First-principles data

Calculations on 4Hb-TaS$_{2}$ [P6$_{3}$/mmc, hexagonal] with r2SCAN+D3(BJ) yield an average DOS within approximately ±0.4 eV of the Fermi level of 0.506 states/eV per atom.